First-principles data

Y₃IrO (0 1 0) surface [Cmcm] by r²SCAN => γ_surf 0.88 J m-2
Ag₂ZnSiTe₄ [I-4] by r²SCAN with spin-orbit coupling => r²SCAN valence-band split-off gap Δso 0.667 eV, valence-band-edge spin splitting calculated with r²SCAN 27 meV, linear spin-splitting coefficient at the valence band maximum (r2SCAN) 0.45 eV Å, Rashba character of the spin texture around the valence band maximum in r²SCAN 0.00 %, proportion of spin along one axis at the top of the valence band (r2SCAN meta-GGA) 50 %
FeCo₆Ga₅ [P-3m1] by r²SCAN => mean atomic volume 11.6 Å^3/atom
Mn₁₂Ge₄N₃ [P4/m] by r²SCAN => ΔHf -0.34 eV atom⁻¹